Calculated properties

ZrN (Fm-3m), in compression along [111], other stresses relaxed by DFT (PBEsol) -> true compressive stress (at 12% compressive strain) 40.2 GPa, true compressive stress (at 14% compressive strain) 45.7 GPa, true compressive stress (at 16% compressive strain) 50.6 GPa, true compressive stress (at 18% compressive strain) 53.5 GPa, true compressive stress (at 20% compressive strain) 53.9 GPa, true compressive stress (at 22% compressive strain) 52.1 GPa